Formula, Symmetry, System, Theory, Remark, Result
IrNiMoHg, I4/mmm, -, SG4, -, electronic density of states near the Fermi level (within about 0.4 eV) 0.607 states/eV per atom; enthalpy of mixing ΔH_mix from the P4/mmm end members HgMoIr2 and HgMoNi2 -2.589 meV per atom
AgSeO3, -, "Se_{Ag}^{×} center in a sheet, 20-atom cell, μ_i = μ_i(pure element)", BLYP, doubtful: it includes the strain energy of another functional's geometry, defect formation energy -1.47 eV
Cs2TeO2F4, C2/m, "(010) facet, 6.3 Å thick film", r2SCAN, -, surface formation energy 0.25 J/m2
Sn4Pt3U3, I-43d, "Cd_{Sn} center, substitution level 1/16", PBEsol, not the ground state, unit-cell edge length a 9.568 angstrom; mean distance between the dopant and its 3 nearest neighbours 2.741 angstrom; per-atom volume change ΔV/V_0 0.396 %